Simulation summary

Q: What does r2SCAN give for tetragonal Co2PdPt (P4/mmm, tetragonal)?
A: The cell volume per atom is 13.3 Å^3/atom.

Q: What does r2SCAN give for tetragonal Zr3Pt2CuIn2Sb (I-4m2, tetragonal)?
A: The cell volume per atom is 21.1 Å^3/atom.